{"compound": "t-phase Hf0.5Zr0.5O2 (P42/nmc) with 12.5% Sc (cation-site basis) and 3.12% compensating O vacancies (O-site basis)", "system": "clamped to the polar phase's (111) plane at +2% biaxial strain, in its own lowest orientation, one quasi-random Hf14Zr14Sc4O62 cell", "method": "DFT (LDA)", "remark": "not checked against measurements; the tetragonal cell is distorted, and is tetragonal only on average", "mean optical dielectric constant": 5.23}
{"compound": "amorphous Ta2O5", "system": "one N2 molecule, at one cell's lowest site, centred 2.55 Å from the nearest atom of the undisturbed glass, closest contact N to Ta 2.50 Å, at rest", "method": "r2SCAN+rVV10", "remark": "a learned potential made the glass", "highest harmonic frequency of the guest (host atoms fixed) [cm^-1]": 2490, "2nd highest harmonic eigenfrequency of the guest with the glass immobilised [cm^-1]": 290, "3rd highest harmonic frequency of the guest (host atoms fixed) [cm^-1]": 270, "guest harm. vib. freq. (4th highest, glass fixed) [cm^-1]": 240, "guest harm. vib. freq. (5th highest, glass fixed) [cm^-1]": 180, "guest harm. vib. freq. (6th highest, glass fixed) [cm^-1]": 140}
{"compound": "α-cristobalite SiO2(101) with 4.9 × 10¹⁴ F atoms per cm²", "system": "ligand transfer F* + SiCl(CH3)3 → Cl* + SiF(CH3)3, which hands Cl to a top Si atom (originally bonded to 3 O and 1 F), 1.63 nm² cell", "method": "ωB97M-V//r2SCAN+rVV10", "remark": "r2SCAN+rVV10 missed its lab check on barriers", "ΔE‡ relative to the adsorbed state [eV]": 1.91, "ETS relative to the separated reactants [eV]": 1.44, "transition-state energy relative to the adsorbed products [eV]": 1.66, "effective barrier including desorption, defined as the largest rise from any state to a later state [eV]": 1.91}
{"compound": "wurtzite Al0.75Sc0.25N with Lu on 8.33% of the cation sites", "system": "stress-free, one quasi-random Al32Sc12Lu4N48 cell", "method": "DFT (LDA)", "low-frequency dielectric constant for E ⊥ c, clamped cell": 9.80, "static dielectric constant along c at fixed strain": 13.65}
{"compound": "one N atom replacing one O atom in amorphous In-Ga-Zn oxide (In:Ga:Zn atomic ratio 4:1:1)", "system": "at an O site originally bonded to Zn at 2.02 Å, In at 2.16 Å, In at 2.16 Å, In at 2.39 Å", "method": "DFT-HSE06", "remark": "a learned potential made the glass; not checked against measurements, and a related check on crystals missed; the RPA puts such levels lower in energy; one site in one model", "E_CBM - E(+/-) [eV]": 0.67}
{"compound": "a-InGaZnO4", "system": "O atom (bonded to 1 In, 1 Ga and 1 Zn; 2.93 Å from the defect) at an O vacancy (charge 0; the missing O was bonded to 1 In, 2 Ga and 1 Zn; nearest metals In at 1.6 Å, Zn at 2.0 Å, Ga at 2.3 Å, Ga at 2.5 Å and Ga at 2.8 Å)", "method": "DFT-r2SCAN", "remark": "not checked against measurements; a learned potential made the glass; with the core hole its sign may differ", "initial-state O 1s core-level shift (CLS) from the mean O binding energy in the defect-free film [eV]": -0.22, "initial-state oxygen 1s core-electron binding energy minus that of the same atom without the defect [eV]": 0.06}
{"compound": "formation of Ru(CH3C(O)CHC(CH2)O)(acac)2* + H* from Ru(acac)3* on Ru(10-15)", "system": "acac: acetylacetonate", "method": "optB88-vdW//rev-vdW-DF2", "remark": "the same calculation in rev-vdW-DF2 missed its lab check", "activation energy (Ea) relative to the adsorbed reactant state [eV]": 0.56, "transition-state energy relative to the gas-phase reactant [eV]": -5.07}
{"compound": "a-GaZnO (Ga:Zn = 1:1)", "system": "O atom (bonded to 2 Ga and 1 Zn; 2.84 Å from the defect) at an O vacancy (charge 0; the missing O was bonded to 3 Ga; nearest metals Ga at 1.5 Å, Ga at 1.7 Å, Ga at 2.7 Å, Zn at 3.1 Å and Zn at 3.2 Å)", "method": "HSE06 on r2SCAN geometries", "remark": "such values missed their lab check; a learned potential made the glass", "¹⁷O quadrupolar coupling constant C_Q [MHz]": 5.87}
{"compound": "bare amorphous Al2O3", "system": "reaction Al(CH3COO)3* + 3 H* (on O) → Al vacancy holding 3 H + Al(CH3COO)3(g) at a top Al atom (originally bonded to 3 O), 1.11 nm² cell", "method": "HSE06-D3(BJ)//r2SCAN+rVV10", "remark": "not checked against measurements; one patch of a glass that a learned potential made", "etch product desorption energy [eV]": 4.11}
{"compound": "gaseous Sb(SiMe3)⁺", "system": "doublet, rearranged, cation of: (trimethylsilyl)antimony", "method": "r2SCAN-D4//ωB97X-D3(BJ)", "electronic energy of the quartet relative to the doublet [eV]": 0.25}
{"compound": "β-Si3N4", "space_group": "P63/m", "system": "interstitial C, in its lowest form at each charge", "method": "DFT-r2SCAN", "remark": "not checked against measurements", "V_rel (q = 0) [Å3]": 5.1}
{"compound": "bulk GaAs (F-43m) in which 1.56% of the arsenic sites are occupied by selenium (impurity density 3.4×10²⁰ cm⁻³)", "system": "periodic array of neutral dopants, at the undoped r2SCAN lattice, no spin-orbit coupling", "method": "DFT-r2SCAN", "remark": "not checked against measurements", "n/ND": 1}